{"formula": "carbon-depositing step CH3C(C)C(CC)CHCHCC* → CH3C(C)C(C)CHCHCC* + C* on the (0001) face of ruthenium", "xc": "harmonic transition-state theory on rev-vdW-DF2", "remark": "this method missed its lab check on barriers", "log₁₀ of the forward rate constant kf (s⁻¹) at 200 °C": 2.1, "log₁₀ of the forward rate constant kf (s⁻¹) at 300 °C": 4.1, "log₁₀ of the forward rate constant kf (s⁻¹) at 400 °C": 5.5, "log10 of the reverse rate coefficient in s⁻¹ per surface site at 300 °C, for unit coverages of the reacting species": -0.6}